DFT results

At the PBE0-D3(BJ) level, the gas-phase reaction Cu(acac)(OH2) → Cu(acac) + H2O (acac: acetylacetonato) shows a Cu-O bond length to the leaving ligand in the reactant of 1.967 Å, a summed Wiberg-Mayer bond order to the departing ligand of 0.24, a relaxed bond stiffness (inverse compliance) of the bond being cleaved of 95 N/m, a q_Bader(leaving ligand) in the reactant of 0.08 e and a ΔE_elec for dissociation into unrelaxed fragments of 100 kJ mol⁻¹.